Computed values

* 2H-barium manganese trioxide (space group P63/mmc): hybrid DFT (HSE06) calculated least direct gap 3.92 eV
* Cs3Mg2ZnAs3 (space group C2/m): hybrid DFT (HSE06) calculated least direct gap 1.52 eV, calculated band gap with spin-orbit coupling 1.37 eV
* barium palladium oxide Ba3PdO4 (space group Pmmm): hybrid DFT (HSE06) calculated least direct gap 2.32 eV, calculated band gap with spin-orbit coupling 1.72 eV
* Ca2TiGeO6 (space group P21/c): hybrid DFT (HSE06) calculated least direct gap 4.87 eV, calculated band gap with spin-orbit coupling 4.82 eV